{"formula": "Al2N4SnZn", "sg": "I-4, tetragonal", "xc": "r2SCAN", "density [g/cm³]": 5.165, "mean distance to the nearest neighbour [Å]": 1.932, "lattice constant a [Å]": 4.574, "lattice constant c [Å]": 9.038, "mean distance from the Al site to its 4 nearest neighbours [Å]": 1.890}
{"formula": "Ag3As2AuCsRb", "sg": "Cm, monoclinic", "xc": "r2SCAN", "density [g/cm³]": 5.435, "mean distance to the nearest neighbour [Å]": 2.781, "lattice constant a [Å]": 16.60, "lattice constant b [Å]": 5.805, "lattice constant c [Å]": 5.883, "β of the conventional cell [°]": 106.7}
{"formula": "AsGd2N", "sg": "P4/mmm, tetragonal", "xc": "PBEsol", "density [g/cm³]": 8.375, "mean distance to the nearest neighbour [Å]": 2.707, "lattice constant a [Å]": 3.829, "lattice constant c [Å]": 5.456, "mean distance from the Gd site to its 6 nearest neighbours [Å]": 2.714}
{"formula": "Ir7Ga", "sg": "Fm-3m", "xc": "r2SCAN", "density [g/cm³]": 20.72, "mean distance to the nearest neighbour [Å]": 2.717, "lattice constant a [Å]": 7.684, "mean distance from the Ir site to its 12 nearest neighbours [Å]": 2.717}
{"formula": "BrCl5Ge2Sr", "sg": "Cm, monoclinic", "xc": "r2SCAN+rVV10", "density [g/cm³]": 3.305, "mean distance to the nearest neighbour [Å]": 2.656, "lattice constant a [Å]": 16.76, "lattice constant b [Å]": 4.098, "lattice constant c [Å]": 7.170, "β of the conventional cell [°]": 90.45}
{"formula": "Au2Li2O4PbSn", "sg": "C2, monoclinic", "xc": "PBEsol", "density [g/cm³]": 8.615, "mean distance to the nearest neighbour [Å]": 1.969, "lattice constant a [Å]": 8.379, "lattice constant b [Å]": 8.073, "lattice constant c [Å]": 6.086, "β of the conventional cell [°]": 131.7}
{"formula": "LuO3Y", "sg": "P2/m, monoclinic", "xc": "r2SCAN", "density [g/cm³]": 7.902, "mean distance to the nearest neighbour [Å]": 2.229, "lattice constant a [Å]": 5.802, "lattice constant b [Å]": 3.614, "lattice constant c [Å]": 6.251, "β of the conventional cell [°]": 90.11}
{"formula": "Hg3ZnS3Se", "sg": "Pm", "xc": "HSE06", "density [g/cm³]": 6.954, "mean distance to the nearest neighbour [Å]": 2.478, "lattice constant a [Å]": 6.768, "lattice constant b [Å]": 4.121, "lattice constant c [Å]": 7.212, "β of the conventional cell [°]": 90.34}
{"formula": "CGaHfMo", "sg": "P-3m1, trigonal", "xc": "r2SCAN", "density [g/cm³]": 10.10, "mean distance to the nearest neighbour [Å]": 2.330, "lattice constant a [Å]": 3.186, "lattice constant c [Å]": 13.32, "mean distance from the Mo site to its 3 nearest neighbours [Å]": 2.140}
{"formula": "BaZn", "sg": "Cmcm, orthorhombic", "xc": "r2SCAN", "density [g/cm³]": 4.827, "mean distance to the nearest neighbour [Å]": 2.969, "lattice constant a [Å]": 5.355, "lattice constant b [Å]": 11.29, "lattice constant c [Å]": 4.612, "shortest distance from Zn to another atom [Å]": 2.491}
{"formula": "Ba3SSe2", "sg": "P-3m1", "xc": "r2SCAN", "density [g/cm³]": 4.700, "mean distance to the nearest neighbour [Å]": 3.273, "lattice constant a [Å]": 4.645, "lattice constant c [Å]": 11.38, "mean distance from the Ba site to its 6 nearest neighbours [Å]": 3.285}
{"formula": "GePd3Si4", "sg": "R3, rhombohedral", "xc": "r2SCAN", "density [g/cm³]": 6.861, "mean distance to the nearest neighbour [Å]": 2.510, "lattice constant a [Å]": 7.577, "lattice constant c [Å]": 7.362, "mean distance from the Pd site to its 4 nearest neighbours [Å]": 2.524}
{"formula": "Ca2SiTe4", "sg": "I-42m", "xc": "r2SCAN", "density [g/cm³]": 3.482, "mean distance to the nearest neighbour [Å]": 2.678, "lattice constant a [Å]": 7.626, "lattice constant c [Å]": 10.15, "mean distance from the Ca site to its 4 nearest neighbours [Å]": 3.073}
{"formula": "InGa3As2P2", "sg": "Amm2", "xc": "r2SCAN", "density [g/cm³]": 4.871, "mean distance to the nearest neighbour [Å]": 2.426, "lattice constant a [Å]": 3.998, "lattice constant b [Å]": 8.036, "lattice constant c [Å]": 11.37, "mean distance from the P site to its 4 nearest neighbours [Å]": 2.429}
{"formula": "Al7P4Sb3", "sg": "R3m, rhombohedral", "xc": "r2SCAN", "density [g/cm³]": 3.335, "mean distance to the nearest neighbour [Å]": 2.445, "lattice constant a [Å]": 4.079, "lattice constant c [Å]": 70.31, "mean distance from the Al site to its 4 nearest neighbours [Å]": 2.506}
{"formula": "Br2Cl4STl2", "sg": "I4/mmm, tetragonal", "xc": "HSE06", "density [g/cm³]": 4.744, "mean distance to the nearest neighbour [Å]": 2.626, "lattice constant a [Å]": 7.144, "lattice constant c [Å]": 10.18, "mean distance from Cl to its nearest neighbour [Å]": 2.306, "mean distance from Br to its nearest neighbour [Å]": 2.478}
{"formula": "CNTi8", "sg": "Fm-3m, cubic", "xc": "r2SCAN", "density [g/cm³]": 4.616, "mean distance to the nearest neighbour [Å]": 2.256, "lattice constant a [Å]": 8.380, "mean distance from N to its 6 nearest neighbours [Å]": 2.074, "mean distance from C to its 6 nearest neighbours [Å]": 2.116}
{"formula": "ordered MgS0.5Se0.5", "sg": "I-42d, tetragonal", "xc": "r2SCAN", "density [g/cm³]": 2.714, "mean distance to the nearest neighbour [Å]": 2.487, "lattice constant a [Å]": 5.807, "lattice constant c [Å]": 11.59, "mean distance from the Mg site to its 4 nearest neighbours [Å]": 2.514}
{"formula": "BaMgOS", "sg": "Cmcm, orthorhombic", "xc": "PBEsol", "density [g/cm³]": 4.388, "mean distance to the nearest neighbour [Å]": 2.305, "lattice constant a [Å]": 4.068, "lattice constant b [Å]": 12.80, "lattice constant c [Å]": 6.098, "mean distance from the Mg site to its 2 nearest neighbours [Å]": 1.939}
{"formula": "LaScO3", "sg": "R-3", "observed": "LaScO3 (perovskite, Pnma): density 5.786 g/cm³ (from unit-cell volume)", "xc": "r2SCAN", "density [g/cm³]": 5.360, "mean distance to the nearest neighbour [Å]": 2.149, "lattice constant a [Å]": 5.688, "lattice constant c [Å]": 15.38, "mean distance from the Sc site to its 6 nearest neighbours [Å]": 2.142}
{"formula": "As5BGa3In", "sg": "R3m, rhombohedral", "xc": "r2SCAN", "density [g/cm³]": 5.341, "mean distance to the nearest neighbour [Å]": 2.364, "lattice constant a [Å]": 3.954, "lattice constant c [Å]": 48.88, "mean distance from the As site to its first shell of neighbours [Å]": 2.432}
{"formula": "La3Sb2Se", "sg": "P-3m1, trigonal", "xc": "r2SCAN", "density [g/cm³]": 6.202, "mean distance to the nearest neighbour [Å]": 3.191, "lattice constant a [Å]": 4.548, "lattice constant c [Å]": 11.05, "mean distance from the La site to its 6 nearest neighbours [Å]": 3.208}
{"formula": "Cd2S2SeZn", "sg": "Imm2, orthorhombic", "xc": "r2SCAN", "density [g/cm³]": 4.912, "mean distance to the nearest neighbour [Å]": 2.473, "lattice constant a [Å]": 4.065, "lattice constant b [Å]": 4.101, "lattice constant c [Å]": 17.57, "mean distance from the Zn site to its 4 nearest neighbours [Å]": 2.420}
{"formula": "trimagnesium dinitride", "sg": "R-3c, rhombohedral", "observed": "Mg3N2 (body-centred cubic, Ia-3): density 2.71 g/cm³", "xc": "r2SCAN", "density [g/cm³]": 2.804, "mean distance to the nearest neighbour [Å]": 2.089, "lattice constant a [Å]": 5.386, "lattice constant c [Å]": 14.28, "mean distance from the Mg site to its 4 nearest neighbours [Å]": 2.145}
{"formula": "BrI3InKRb2", "sg": "Pm, monoclinic", "xc": "HSE06", "density [g/cm³]": 3.532, "mean distance to the nearest neighbour [Å]": 3.469, "lattice constant a [Å]": 8.795, "lattice constant b [Å]": 5.047, "lattice constant c [Å]": 8.822, "β of the conventional cell [°]": 109.5}
{"formula": "Ca3InN", "sg": "Pm-3m", "observed": "a = 4.986 Å (cubic)", "xc": "r2SCAN", "density [g/cm³]": 3.464, "mean distance to the nearest neighbour [Å]": 2.666, "lattice constant a [Å]": 4.924, "mean distance from the In site to its 12 nearest neighbours [Å]": 3.482}
{"formula": "TiZn3", "sg": "P63/mmc, hexagonal", "xc": "r2SCAN", "density [g/cm³]": 7.029, "mean distance to the nearest neighbour [Å]": 2.675, "lattice constant a [Å]": 5.569, "lattice constant c [Å]": 4.293, "mean distance from the Ti site to its 12 nearest neighbours [Å]": 2.740}
{"formula": "AlGaP2O8", "sg": "Cm", "xc": "r2SCAN", "density [g/cm³]": 3.647, "mean distance to the nearest neighbour [Å]": 1.636, "lattice constant a [Å]": 10.38, "lattice constant b [Å]": 3.480, "β of the conventional cell [°]": 103.1, "mean distance from the P site to its first shell of neighbours [Å]": 1.642}
{"formula": "ordered CaSe0.5Te0.5", "sg": "P4/mmm, tetragonal", "xc": "r2SCAN", "density [g/cm³]": 4.026, "mean distance to the nearest neighbour [Å]": 3.092, "lattice constant a [Å]": 4.373, "lattice constant c [Å]": 6.184, "mean distance from the Ca site to its 6 nearest neighbours [Å]": 3.092}
{"formula": "SrMgZn2", "sg": "Amm2", "xc": "r2SCAN", "density [g/cm³]": 4.040, "mean distance to the nearest neighbour [Å]": 2.761, "lattice constant a [Å]": 4.294, "lattice constant b [Å]": 3.961, "lattice constant c [Å]": 11.73, "mean distance from the Sr site to its 7 nearest neighbours [Å]": 3.249}
{"formula": "vacancy-ordered double perovskite rubidium hexachlorostannate(IV)", "case": "+2% uniaxial deformation along [001]", "xc": "r2SCAN", "density [g/cm³]": 3.139, "mean distance to the nearest neighbour [Å]": 2.700, "shortest distance from Sn to its first shell of neighbours [Å]": 2.445, "longest distance from Sn to its first shell of neighbours [Å]": 2.456, "mean transverse strain [%]": -0.605}
{"formula": "Fe2Si2Y", "sg": "Fmmm, orthorhombic", "xc": "PBEsol", "density [g/cm³]": 5.893, "mean distance to the nearest neighbour [Å]": 2.402, "mean distance from Si to its 5 nearest neighbours [Å]": 2.301}